At the r²SCAN level, AcMo2O7F [P2/c, no. 13] shows a computed minimum direct band gap with spin-orbit coupling of 3.47 eV.
At the r²SCAN level, Th2Se5 [Pbcn] shows a computed minimum direct band gap with spin-orbit coupling of 1.05 eV.
At the r²SCAN level, AcAgO2 [P63/mmc] shows a computed minimum direct band gap with spin-orbit coupling of 2.92 eV.
According to r2SCAN+rVV10, RbGeTaSe5 [P-1, no. 2] has a computed minimum direct band gap with spin-orbit coupling of 0.57 eV.